Simulation summary

* tetragonal As1 Se1 Si2 Th4 in I4/mmm, no. 139: r2SCAN+rVV10 interband ε_2 at 3 eV 13, interband ε_2 at 5 eV 7.2
* Sc5Ru4Ir in P4/mmm: DFT-r2SCAN interband ε_2 at 3 eV 12, interband ε_2 at 5 eV 13
* trigonal ordered Hf0.5Ti1.5Al in P-3m1, no. 164: DFT-r2SCAN interband ε_2 at 3 eV 16, interband ε_2 at 5 eV 6.4
* orthorhombic Ag1 Ca1 Sr1 Zn1 in Amm2, no. 38: DFT-r2SCAN interband ε_2 at 3 eV 3.8, interband ε_2 at 5 eV 2.2
* monoclinic Ge1 Pd8 Te2 in C2/m, no. 12: DFT-r2SCAN interband ε_2 at 3 eV 10, interband ε_2 at 5 eV 6.6
* hexagonal HfTe2 (hafnium(IV) telluride) in P6_3mc, no. 186: r2SCAN+rVV10 interband ε_2 at 3 eV 4.4, interband ε_2 at 5 eV 8.3
* monoclinic Sn2 Sr1 Zn3 in C2/m, no. 12: DFT-r2SCAN interband ε_2 at 3 eV 19, interband ε_2 at 5 eV 4.8
* tetragonal Al5 Fe1 Zr1 in P4/mmm, no. 123: DFT-r2SCAN interband ε_2 at 3 eV 14, interband ε_2 at 5 eV 14
* AuNb2S4 in P3m1: r2SCAN+rVV10 interband ε_2 at 0.5 eV 0.05, interband ε_2 at 0.75 eV 0.00, interband ε_2 at 1 eV 1.0, interband ε_2 at 1.25 eV 5.5, interband ε_2 at 1.5 eV 5.2, interband ε_2 at 2 eV 4.4
* orthorhombic Ir1 Nb14 Rh1 in Cmmm, no. 65: DFT-r2SCAN interband ε_2 at 3 eV 17, interband ε_2 at 5 eV 17
* Sr2Ag3Au in Fmmm: DFT-r2SCAN interband ε_2 at 3 eV 5.7, interband ε_2 at 5 eV 3.8
* Au7In2SnBi2 in C2/m: DFT-r2SCAN interband ε_2 at 3 eV 8.3, interband ε_2 at 5 eV 4.7
* monoclinic Au2 Pt4 Si7 in C2/m, no. 12: DFT-r2SCAN interband ε_2 at 3 eV 15, interband ε_2 at 5 eV 8.1
* orthorhombic Cu2 La3 Rh2 Si4 in Immm, no. 71: DFT-r2SCAN interband ε_2 at 3 eV 11, interband ε_2 at 5 eV 8.3
* trigonal Mo2 S2 Se2 Te2 W1 in P3m1, no. 156: r2SCAN+rVV10 interband ε_2 at 0.5 eV 0.02, interband ε_2 at 0.75 eV 0.01, interband ε_2 at 1 eV 0.08, interband ε_2 at 1.25 eV 3.6, interband ε_2 at 1.5 eV 6.2, interband ε_2 at 2 eV 8.6
* hexagonal Mg2 Ru1 Sn1 in P6_3/mmc, no. 194: DFT-r2SCAN interband ε_2 at 3 eV 7.9, interband ε_2 at 5 eV 9.3
* hexagonal Ga6 La1 Sc2 in P6/mmm, no. 191: DFT-r2SCAN interband ε_2 at 3 eV 17, interband ε_2 at 5 eV 11
* HfTi2Ru in P4/mmm: DFT-r2SCAN interband ε_2 at 0.5 eV 59, interband ε_2 at 0.75 eV 39, interband ε_2 at 1 eV 28, interband ε_2 at 1.25 eV 28, interband ε_2 at 1.5 eV 28, interband ε_2 at 2 eV 25
* tetragonal Ir1 Ni1 Ta4 in I422, no. 97: DFT-r2SCAN interband ε_2 at 0.5 eV 76, interband ε_2 at 0.75 eV 52, interband ε_2 at 1 eV 47, interband ε_2 at 1.25 eV 42, interband ε_2 at 1.5 eV 36, interband ε_2 at 2 eV 26
* orthorhombic Ag2 La5 Ru1 in Pbam, no. 55: DFT-r2SCAN interband ε_2 at 3 eV 11, interband ε_2 at 5 eV 5.3
* tetragonal Mo1 N1 Ti1 in P4/nmm, no. 129: DFT-r2SCAN interband ε_2 at 0.5 eV 47, interband ε_2 at 0.75 eV 24, interband ε_2 at 1 eV 25, interband ε_2 at 1.25 eV 33, interband ε_2 at 1.5 eV 30, interband ε_2 at 2 eV 29
* tetragonal Al1 Mn3 in I4/mmm, no. 139: DFT-r2SCAN interband ε_2 at 3 eV 15, interband ε_2 at 5 eV 8.7
* orthorhombic Ag1 Ba2 Zn3 in Fmmm, no. 69: DFT-r2SCAN interband ε_2 at 3 eV 2.9, interband ε_2 at 5 eV 3.9
* Mo12Ge3Si in Pmmm: DFT-r2SCAN interband ε_2 at 3 eV 24, interband ε_2 at 5 eV 11